{"compound": "N vacancy with added O near the Al2O3/GaN(0001) interface", "system": "depth 6.2 Å in the GaN, N-polar (000-1) face against Al2O3, interface 2", "method": "HSE", "remark": "one site in one model; not checked against measurements", "energy required to remove the O atom to a free neutral atom at fixed defect charge +1 [eV]": 7.88, "E_bind(O) (relative to the isolated atom, ε_F at the VBM of GaN, positive if exothermic) [eV]": 7.09, "energy cost of removing the bound O as a free atom with E_F at mid-gap of GaN [eV]": 7.88, "oxygen binding energy referenced to the isolated atom in the n-type limit (Fermi energy at the CBM of GaN, positive if favorable) [eV]": 7.57}